Simulation summary

We ran DFT-HSE06 on orthorhombic Ge1 La2 Pd2 [Immm, no. 71] and found that its density of states within about 0.2 eV of the Fermi level is 0.237 states/eV per atom.
When AgSeF6 [Fm-3m] is calculated with DFT-r2SCAN, the density of states within about 0.2 eV of the Fermi level is 0.156 states/eV per atom.
We ran DFT-r2SCAN on tetragonal Ga4 Pb1 [I4/m, no. 87] (remark: doubtful) and found that its density of states within about 0.2 eV of the Fermi level is 0.387 states/eV per atom.
We ran DFT (LDA) on C15 TaV2 [Fd-3m, no. 227] and found that its density of states within about 0.2 eV of the Fermi level is 1.416 states/eV per atom.
When orthorhombic Si2 Ti1 Zr1 [Pmn21, no. 31] is calculated with DFT-PBEsol, the density of states within about 0.2 eV of the Fermi level is 0.296 states/eV per atom, the shear modulus (Hill average) is 101.8 GPa, the Young's modulus (Hill average) is 250.0 GPa, the Poisson's ratio (Hill average) is 0.228, the longitudinal speed of sound in a polycrystal is 7.530 km/s and the transverse speed of sound in a polycrystal is 4.469 km/s.
We ran DFT-PBEsol on tetragonal Co4 Zn1 [I4/m, no. 87] (at p = 8 GPa) and found that its density of states within about 0.2 eV of the Fermi level is 1.120 states/eV per atom, its spin polarisation near the Fermi level is -64.56 % and its largest spin moment on one atom is 1.492 μB.
We ran DFT (LDA) on orthorhombic Cu3 Si1 [Pmm2, no. 25] and found that its density of states within about 0.2 eV of the Fermi level is 0.258 states/eV per atom and its mean Fermi velocity is 9.101 10⁵ m/s.
Experimentally, unstrained RhMn (tetragonal CuAu (L1_0) type, P4/mmm) has an ordered moment of 2.3 μB (for Mn, 77 K, neutron diffraction). We ran r2SCAN+SOC on B2 RhMn (with the lattice vectors of RhGa) and found that its density of states within about 0.2 eV of the Fermi level is 0.788 states/eV per atom, its largest spin moment on one atom is 3.682 μB and its largest orbital moment on one atom, in size is 0.017 μB.
We ran DFT-r2SCAN on Lu2ZrN3 [P-3m1] (on the lattice of Y2ZrN3) and found that its density of states within about 0.2 eV of the Fermi level is 0.175 states/eV per atom, its Drude plasma energy (mean over directions) is 4.519 eV, its Drude plasma energy (in the basal plane) is 5.107 eV, its Drude plasma energy (along c) is 3.014 eV, its resistivity times mean free path, ρλ (mean over directions) is 19.27 10⁻¹⁶ Ω m² and its resistivity times mean free path, ρλ (in the basal plane) is 15.23 10⁻¹⁶ Ω m².
We ran DFT (LDA) on Ga3BNSb3 [Cm] and found that its density of states within about 0.2 eV of the Fermi level is 0.250 states/eV per atom.
We ran r2SCAN+rVV10 on cubic Al1 Au2 Zr1 [Fm-3m, no. 225] and found that its density of states within about 0.2 eV of the Fermi level is 0.313 states/eV per atom and its mean Fermi velocity is 7.629 10⁵ m/s.
When tetragonal Ag1 In1 Zn1 [P4/nmm, no. 129] is calculated with WC, the density of states within about 0.2 eV of the Fermi level is 0.262 states/eV per atom.
When tetragonal Ge1 Hf2 Si1 Y2 [P4mm, no. 99] (with the lattice vectors of Y2Ti2GeSi) is calculated with DFT-PBEsol, the density of states within about 0.2 eV of the Fermi level is 0.861 states/eV per atom, the Drude plasma energy (mean over directions) is 3.303 eV, the Drude plasma energy (along c) is 2.099 eV, the resistivity times mean free path, ρλ (mean over directions) is 14.83 10⁻¹⁶ Ω m², the resistivity times mean free path, ρλ (in the basal plane) is 11.72 10⁻¹⁶ Ω m² and the resistivity times mean free path, ρλ (along c) is 31.61 10⁻¹⁶ Ω m².
When Nb5Cu [P4/mmm] is calculated with HSE12s, the density of states within about 0.2 eV of the Fermi level is 0.891 states/eV per atom.
When orthorhombic Al3 Co2 Rh1 [Cmmm, no. 65] is calculated with r2SCAN+rVV10, the density of states within about 0.2 eV of the Fermi level is 0.356 states/eV per atom.
When monoclinic Hf1 Rh4 Ta3 [Cm, no. 8] (+1.6% biaxial (001) strain at constant perpendicular cell length) is calculated with DFT-HSE06, the density of states within about 0.2 eV of the Fermi level is 0.519 states/eV per atom.
When Ba2ZrNbO6 [Fm-3m] is calculated with HSEsol, the density of states within about 0.2 eV of the Fermi level is 0.191 states/eV per atom.
We ran DFT (LDA) on Ta2W3Mo2 [R-3m] and found that its density of states within about 0.2 eV of the Fermi level is 0.403 states/eV per atom.
When trigonal C4 Hf1 Mo1 Si2 [P3m1, no. 156] (biaxially strained by -2% in the (0001) plane) is calculated with DFT-PBEsol (remark: doubtful: the average over energy may be far from the value at the Fermi level itself, and can even change the other way), the density of states within about 0.2 eV of the Fermi level is 0.426 states/eV per atom.
When MoSi2-type Au2Al (uniaxially strained by +1.6% along [110]) is calculated with r2SCAN+D3(BJ)-ATM, the density of states within about 0.2 eV of the Fermi level is 0.230 states/eV per atom, the mean Fermi velocity is 12.17 10⁵ m/s, the energy relative to the unstrained cell is 1.452 meV/atom and the uniaxial stress, positive in tension is 1.769 GPa.
When orthorhombic Ge5 Sn1 [Imm2, no. 44] (+4.5% biaxial (010) strain at constant perpendicular cell length) is calculated with DFT-PBEsol, the density of states within about 0.2 eV of the Fermi level is 0.082 states/eV per atom, the energy relative to the unstrained cell is 41.70 meV/atom and the mean in-plane stress, positive in tension is 5.376 GPa.
When trigonal Hf2 Se3 Te3 Ti1 [P3m1, no. 156] (uniaxially strained by +4.5% along [11-20]) is calculated with DFT (LDA), the density of states within about 0.2 eV of the Fermi level is 0.286 states/eV per atom.
When tetragonal Ag3 Ca1 Ga1 [I4mm, no. 107] (with the lattice vectors of SrAg3Ga) is calculated with DFT-PBEsol, the density of states within about 0.2 eV of the Fermi level is 0.447 states/eV per atom, the Drude plasma energy (mean over directions) is 5.378 eV, the Drude plasma energy (in the basal plane) is 5.717 eV, the Drude plasma energy (along c) is 4.628 eV, the resistivity times mean free path, ρλ (mean over directions) is 13.39 10⁻¹⁶ Ω m² and the resistivity times mean free path, ρλ (in the basal plane) is 11.79 10⁻¹⁶ Ω m².
We ran DFT-HSE06 on Cu [Fm-3m] (+1% uniaxial strain along [110]) and found that its density of states within about 0.2 eV of the Fermi level is 0.224 states/eV per atom and its mean Fermi velocity is 14.51 10⁵ m/s.